Simulation summary

Calculations on HfNbTa₂Mo₄ (space group P4/mmm, tetragonal) with SevenNet-0 (machine-learned potential) yield a lowest optical-branch frequency at the BZ center (negative for an imaginary mode) of 41.47 cm⁻¹.